Simulation summary

Task: estimate the GGA-PBEsol result for LiAg₃Cl₄ (space group I4̄2m).
Answer: K0 33 GPa

Q: What does r²SCAN give for Ba₂UNiO₆ (space group Fm3̄m)?
A: The K0 is 126 GPa.

Q: What does GGA-PBEsol give for Sr₄Zn₂N₂AsP (space group Pm)?
A: The K0 is 58 GPa.

Task: estimate the HISS result for BaSe₃ (barium triselenide) (space group Cmcm).
Answer: K0 20 GPa

Task: estimate the MACE-MPA-0 (machine-learned potential) result for Ca₄Cu₂S₅O (space group C2/m).
Answer: K0 62 GPa

Task: estimate the GGA-PBEsol result for BeGeAs2 (space group I-42d).
Answer: K0 76 GPa

Q: What does PET-MAD-S 1.6 (machine-learned potential) give for BeZnTe2 (space group Pmc21)?
A: The K0 is 50 GPa.

Q: What does GGA-PBEsol give for Sc₅Al₃N₈ (space group Pmmm)?
A: The K0 is 226 GPa.

Task: estimate the MACE-MPA-0 (machine-learned potential) result for CaAs₂ (space group P2₁/m).
Answer: K0 48 GPa

Q: What does PET-MAD-S 1.6 (machine-learned potential) give for BaRa₃Te₄ (space group Pm3̄m)?
A: The K0 is 25 GPa.

Task: estimate the PET-OMat-S (machine-learned potential) result for VCrFe (space group P4/nmm).
Answer: K0 182 GPa

Q: What does PET-OMat-S (machine-learned potential) give for V2Pd (space group P4/nmm)?
A: The K0 is 173 GPa.

Task: estimate the SevenNet-l3i5 (machine-learned potential) result for Ni3PtAg5 (space group Imm2).
Answer: K0 124 GPa

Q: What does HSE06 give for NiPtSi2 (space group Pmn21)?
A: The K0 is 188 GPa.

Task: estimate the PET-MAD-S 1.6 (machine-learned potential) result for Ga₆NP₃As₂ (space group Pm).
Answer: K0 81 GPa

Q: What does PET-OMat-S (machine-learned potential) give for LiAgCu₄Ga₂S₈ (space group Amm2)?
A: The K0 is 66 GPa.